DFT results

| Crystal | Symmetry | Functional | Result |
|---|---|---|---|
| monoclinic K5Re(CN)6 | No. 12 | r2SCAN+rVV10 | dS/dΩ of the strongest Raman line within 1800–2800 cm⁻¹ 356.0 10⁻⁹ per cm and steradian |
| ScAsS | P3m1 | a calculation of the electrons' pair interaction (RPA screening on LDA's bands, with Morel-Anderson retardation) | μ* (ħω_ph = 25 meV) 0.15 |